DFT results

1. bismuth phosphate in Pnma: r2SCAN magnetic moment 0.00 μB per atom
2. NiFe₄Nb₂Zr in R3m: r2SCAN (remark: the magnetic order is undecided) magnetic moment 0.00 μB per atom
3. IrBi₆O₁₂ in R3: r2SCAN magnetic moment 0.00 μB per atom
4. Ba2NiAs2 in P21/c: r2SCAN magnetic moment 0.00 μB per atom
5. RbCsTe in P6̄2m: PBEsol magnetic moment 0.00 μB per atom
6. Ba2MnAlN3 in P-1: r2SCAN magnetic moment 0.00 μB per atom
7. Tc₄Ni₃LaO₁₂ in Im3̄: r2SCAN magnetic moment 0.00 μB per atom
8. Nb₅N₄ in P1: r2SCAN magnetic moment 0.00 μB per atom